{"compound": "LiCu4PSb2", "space_group": "#123", "method": "PET-MAD-S 1.6 (machine-learned potential)", "elastic tensor component C11 [GPa]": 44.05, "elastic tensor component C12 [GPa]": 31.08, "elastic tensor component C13 [GPa]": 43.80, "elastic tensor component C33 [GPa]": 122.9, "elastic tensor component C44 [GPa]": -14.45}
{"compound": "Hf5VC4", "space_group": "#164", "method": "PET-OMat-S (machine-learned potential)", "elastic tensor component C11 [GPa]": 326.3, "elastic tensor component C12 [GPa]": 76.46, "elastic tensor component C13 [GPa]": 54.76, "elastic tensor component C33 [GPa]": 322.7, "elastic tensor component C44 [GPa]": -79.83}
{"compound": "ScPS4", "space_group": "#82", "method": "PET-OMAD-S (machine-learned potential)", "elastic tensor component C11 [GPa]": 42.23, "elastic tensor component C12 [GPa]": 24.23, "elastic tensor component C13 [GPa]": 11.84, "elastic tensor component C33 [GPa]": 23.61, "elastic tensor component C44 [GPa]": 13.06}
{"compound": "LaAgOTe", "space_group": "P3m1", "method": "MACE-MPA-0 (machine-learned potential)", "elastic tensor component C11 [GPa]": 66.97, "elastic tensor component C12 [GPa]": 65.33, "elastic tensor component C13 [GPa]": 30.13, "elastic tensor component C33 [GPa]": 91.07, "elastic tensor component C44 [GPa]": -28.70}
{"compound": "CaF2-type NiSi2", "method": "GFN1-xTB (tight binding)", "elastic tensor component C11 [GPa]": 95.95, "elastic tensor component C12 [GPa]": 97.46, "elastic tensor component C44 [GPa]": 17.49}
{"compound": "HfSiC2", "space_group": "#156", "method": "PET-OMAD-S (machine-learned potential)", "elastic tensor component C11 [GPa]": 287.8, "elastic tensor component C12 [GPa]": 102.8, "elastic tensor component C13 [GPa]": 104.5, "elastic tensor component C33 [GPa]": 335.2, "elastic tensor component C44 [GPa]": -4.27}
{"compound": "FeNiAsBr", "space_group": "#156", "method": "MACE-MPA-0 (machine-learned potential)", "elastic tensor component C11 [GPa]": 64.10, "elastic tensor component C12 [GPa]": 34.36, "elastic tensor component C13 [GPa]": 7.04, "elastic tensor component C33 [GPa]": 71.22, "elastic tensor component C44 [GPa]": -7.84}
{"compound": "AgFeOSe", "space_group": "#160", "method": "PET-OMat-S (machine-learned potential)", "elastic tensor component C11 [GPa]": 24.68, "elastic tensor component C12 [GPa]": 136.1, "elastic tensor component C13 [GPa]": 50.76, "elastic tensor component C33 [GPa]": 101.0, "elastic tensor component C44 [GPa]": -111.7}
{"compound": "Ta3Sn", "space_group": "#221", "method": "GGA-PBE", "remark": "doubtful: the cell is unstable against strain in DFT", "elastic tensor component C11 [GPa]": 153.8, "elastic tensor component C12 [GPa]": 193.3, "elastic tensor component C44 [GPa]": 85.21}
{"compound": "Ba2OTe", "space_group": "#156", "method": "GGA-PBE", "remark": "doubtful: the cell is unstable against strain in DFT", "elastic tensor component C11 [GPa]": 21.55, "elastic tensor component C12 [GPa]": 21.70, "elastic tensor component C13 [GPa]": 21.52, "elastic tensor component C33 [GPa]": 63.05, "elastic tensor component C44 [GPa]": -9.09}
{"compound": "V2Se5", "space_group": "#139", "method": "PET-MAD-S 1.6 (machine-learned potential)", "elastic tensor component C11 [GPa]": 76.40, "elastic tensor component C12 [GPa]": 92.08, "elastic tensor component C13 [GPa]": 20.54, "elastic tensor component C33 [GPa]": 51.43, "elastic tensor component C44 [GPa]": 11.46}
{"compound": "PbMg5Se6", "space_group": "#156", "method": "MACE-MPA-0 (machine-learned potential)", "elastic tensor component C11 [GPa]": 63.02, "elastic tensor component C12 [GPa]": 34.86, "elastic tensor component C13 [GPa]": 28.91, "elastic tensor component C33 [GPa]": 67.53, "elastic tensor component C44 [GPa]": -16.28}
{"compound": "RuSi2", "space_group": "#225", "system": "using the NiSi2 cell parameters", "method": "PET-MAD-S 1.6 (machine-learned potential)", "elastic tensor component C11 [GPa]": 349.2, "elastic tensor component C12 [GPa]": 311.1, "elastic tensor component C44 [GPa]": -11.95}
{"compound": "Y2NAs", "space_group": "#156", "method": "PET-OMat-S (machine-learned potential)", "elastic tensor component C11 [GPa]": 75.02, "elastic tensor component C12 [GPa]": 53.54, "elastic tensor component C13 [GPa]": 60.78, "elastic tensor component C33 [GPa]": 128.2, "elastic tensor component C44 [GPa]": -11.81}
{"compound": "PbHgTe2", "space_group": "#166", "method": "PET-OMat-S (machine-learned potential)", "elastic tensor component C11 [GPa]": 50.12, "elastic tensor component C12 [GPa]": 36.30, "elastic tensor component C13 [GPa]": 31.42, "elastic tensor component C33 [GPa]": 51.39, "elastic tensor component C44 [GPa]": 3.02}
{"compound": "TiPd2Ir", "space_group": "Fm-3m", "method": "PET-OMAD-S (machine-learned potential)", "remark": "doubtful: the cell is unstable against strain in DFT", "elastic tensor component C11 [GPa]": 116.2, "elastic tensor component C12 [GPa]": 266.8, "elastic tensor component C44 [GPa]": 90.34}
{"compound": "Na2CuBr3", "space_group": "P-3m1", "method": "GGA-PBEsol", "remark": "doubtful: the cell is unstable against strain in DFT", "elastic tensor component C11 [GPa]": 33.52, "elastic tensor component C12 [GPa]": 40.52, "elastic tensor component C13 [GPa]": 22.61, "elastic tensor component C33 [GPa]": 47.10, "elastic tensor component C44 [GPa]": 12.19}
{"compound": "Ta4GeC3", "space_group": "#215", "method": "MACE-MPA-0 (machine-learned potential)", "elastic tensor component C11 [GPa]": 105.0, "elastic tensor component C12 [GPa]": 78.30, "elastic tensor component C44 [GPa]": -160.3}
{"compound": "NiPt", "space_group": "#221", "method": "rSCAN", "remark": "doubtful: the cell is unstable against strain in DFT", "elastic tensor component C11 [GPa]": 212.2, "elastic tensor component C12 [GPa]": 256.9, "elastic tensor component C44 [GPa]": 143.1}
{"compound": "LaY2LuO6", "space_group": "#156", "method": "MACE-MPA-0 (machine-learned potential)", "elastic tensor component C11 [GPa]": 208.7, "elastic tensor component C12 [GPa]": 142.0, "elastic tensor component C13 [GPa]": 94.79, "elastic tensor component C33 [GPa]": 161.0, "elastic tensor component C44 [GPa]": 73.15}
{"compound": "IrSi", "space_group": "Pm-3m", "method": "GGA-PBE", "remark": "doubtful: the cell is unstable against strain in DFT", "elastic tensor component C11 [GPa]": 109.8, "elastic tensor component C12 [GPa]": 319.2, "elastic tensor component C44 [GPa]": 84.59}
{"compound": "Ta2Zr3Al", "space_group": "#155", "method": "PET-OMat-S (machine-learned potential)", "elastic tensor component C11 [GPa]": 43.70, "elastic tensor component C12 [GPa]": 204.2, "elastic tensor component C13 [GPa]": 82.30, "elastic tensor component C33 [GPa]": 211.2, "elastic tensor component C44 [GPa]": 24.21}
{"compound": "Cu6InAuS4", "space_group": "R-3", "method": "PET-OMAD-S (machine-learned potential)", "elastic tensor component C11 [GPa]": 91.67, "elastic tensor component C12 [GPa]": 59.13, "elastic tensor component C13 [GPa]": 45.83, "elastic tensor component C33 [GPa]": 57.30, "elastic tensor component C44 [GPa]": 0.17}
{"compound": "CoCuAl2", "space_group": "#123", "method": "EAM (force field)", "elastic tensor component C11 [GPa]": 135.5, "elastic tensor component C12 [GPa]": 12.25, "elastic tensor component C13 [GPa]": 79.68, "elastic tensor component C33 [GPa]": 100.6, "elastic tensor component C44 [GPa]": 62.53}